Calculated properties

| Formula | Symmetry | Functional | Shear modulus [GPa] | Young's modulus [GPa] | Poisson ratio | Density [g/cm³] | Hydrostatic bulk modulus [GPa] | Universal anisotropy index | expt. |
|---|---|---|---|---|---|---|---|---|---|
| Ni2RhPtSi2 | P4mm | r2SCAN | 82.3 | 221 | 0.34 | 10.6 | 234 | 0.72 | - |
| Sr2Pd3Si2 | C2/m | r2SCAN | 28.9 | 76.1 | 0.32 | 6.16 | 69.4 | 0.99 | - |
| Hf4ZnC2Bi | P-6m2 | r2SCAN | 74.6 | 188 | 0.26 | 12.2 | 131 | 0.13 | - |
| Ba2YO4 | I4/mmm | r2SCAN | 41.5 | 108 | 0.30 | 5.52 | 89.4 | 0.11 | - |
| CrCoNi6 | Amm2 | r2SCAN | 103 | 262 | 0.28 | 8.91 | 198 | 1.1 | - |
| Ba2SrLaO4 | P2/m | r2SCAN | 48.5 | 124 | 0.28 | 6.19 | 91.9 | 0.06 | - |
| ScMgMo | P4/nmm | r2SCAN | 47.2 | 117 | 0.24 | 4.50 | 68.8 | 1.3 | - |
| KAuCl4 | P21/c | r²SCAN+rVV10 | 6.5 | 17.2 | 0.32 | 3.88 | 15.9 | 0.82 | density 3.75 g/cm³ (monoclinic) |